Calculated properties

| compound | case | functional | remark | result |
|---|---|---|---|---|
| reaction Ru(chd)(CO)3* → Ru(CO)3* + chd* on Ru(10-15) precovered with 5.9 O per nm² | 1.69 nm² cell, chd: 1,3-cyclohexadiene | optB88-vdW//rev-vdW-DF2 | the same calculation in rev-vdW-DF2 missed its lab check on clean surfaces' barriers; a ligand is bound by another atom than usual; the layer rearranges into a higher form than its reference, and a lower one may exist; an adsorbed state may be short-lived; the barrier may be far too high, as the path may not begin at the reactant's lowest pose; the search may have missed a lower arrangement of the layer; DFT didn't follow the whole path | activation energy from the adsorbed reactant 1.52 eV |
| Si(111), with one H on each top Si atom | etch step (*Si)2SiI2 → the surface without it + SiI2(g) (SiI2 leaving; once the site has reacted with 1 HI), 1.15 nm² cell | rev-vdW-DF2//r2SCAN+rVV10 | r2SCAN+rVV10 missed its lab check on desorption; the product is barely a minimum | desorption energy E$_{des}$ of the volatile product 0.59 eV |
| free-standing ZrO$_2$ slab (parent phase: monoclinic P21/c, orientation: ($\bar{1}$11), cation layers: 5) | O → 2 F substitution, 4 per 44 Å² on each side | r2SCAN+rVV10 | not checked against measurements | cation interlayer relaxation Δd_2,3 vs. bulk (counted from the surface inward, top and bottom averaged) 0.3 % |
| N-covered W(110) at a coverage of 7.1 N atoms/nm², starting from the clean surface | simulation cell with a 0.85 nm² cross-section parallel to the surface | r2SCAN+rVV10 | this method missed its lab check on level shifts | vacuum level relative to the Fermi level 5.37 eV; change in surface work function compared with the surface before modification 0.43 eV |